Simulation summary

AsBiO₃ (P-1, #2) | r²SCAN+D4 | average volume per atom 15.4 A^3/atom
Ge₂Ni₃ (P-6m2, #187) | r²SCAN | G 63 GPa | E 169 GPa
Lu₂S₄Zn (R-3m, #166), gap: HSE06, wavelength: 400, thickness: 500 | r²SCAN with independent particles and HSE06's gap | spread in the absorption edge across light polarizations 0.11 eV | α(400 nm) 0.55 per μm | maximum theoretical power conversion efficiency (PCE) of a solar absorber layer 500 nm thick 8.5 % | independent-particle electronic dielectric constant 5.69
BaBi₂O₁₂Si₃Te (P2₁3, #198), temperature: 300 | r²SCAN | lattice thermal conductivity along the c axis at 300 K (BTE, r2SCAN) 1.64 W m⁻¹ K⁻¹
Al₂GaI₅S (P-1, #2) | r²SCAN | G 3 GPa | E 7 GPa
FK (P6₃/mmc, #194) | r²SCAN | formation energy from the elements -2.91 eV atom⁻¹; vs measured: FK (Fm-3m): formation enthalpy = -134.5 kcal/mol, or -2.916 eV/atom (298 K)
GeOSc₃ (Pm-3m, #221) | r²SCAN | magnetic moment per atom 0.00 μ_B/atom
IrNiY₂ (211) (Fm-3m, #225), without spin polarization | r²SCAN | work function Φ 3.07 eV
Ca2HgGe (Fm-3m) | r²SCAN | formation energy from the elements -0.67 eV atom⁻¹
LiS₂Y (R-3m, #166) | r²SCAN | average volume per atom 20.4 A^3/atom
PtTe (P-3m1, #164) | r²SCAN+D4 | ρ 11.33 g cm⁻³ | energy above the lowest-energy combination of other phases 18 meV atom⁻¹ | N(EF) 0.47 per eV per atom
F₃Ta (Immm, #71) | rev-vdW-DF2 | ρ 7.67 g cm⁻³ | energy above the lowest-energy combination of other phases 316 meV atom⁻¹ | N(EF) 0.38 per eV per atom
Mo4Zn5Ga5 (Cmmm) | r²SCAN | magnetic moment per atom 0.00 μ_B/atom
HfSbTa₂ (112) (P4₂/mmc, #131) | r²SCAN | work function Φ 3.66 eV
PbCd(BO3)2 (R-3), bands: hse06, direction: fastest, kelvin: 300, field: 100, length: 50, deformation: 0.5 | ensemble Monte Carlo (on r²SCAN's valleys corrected by HSE06, with an input set by hand) (remark: with an input chosen by hand) | electron drift velocity under an applied field of 100 kV/cm 0.53 10⁷ cm/s | average electron energy at 100 kV/cm 0.050 eV | average electron transit velocity for the first 50 nm traveled in a 100 kV/cm field 0.51 10⁷ cm/s | Monte Carlo electron mobility along the field 62 cm2/V·s
GeSnTe₂ (Pmc2₁, #26) | r²SCAN+rVV10 | largest principal value of the r2SCAN BTE lattice thermal conductivity tensor at 300 K 2.77 W m⁻¹ K⁻¹